{"compound": "Mn-Pt-Cu compound Mn2Pt5Cu", "space_group": "I4/mmm, tetragonal", "method": "r²SCAN", "ωp [eV]": 5.26, "Fermi-surface rms average of vF [×10⁵ m/s]": 5.82, "ρλ [×10⁻¹⁶ Ω m²]": 11.1, "lowest plasma frequency ωp [eV]": 4.68, "ωp,max [eV]": 5.53, "ρλ along the most favorable axis [×10⁻¹⁶ Ω m²]": 9.99}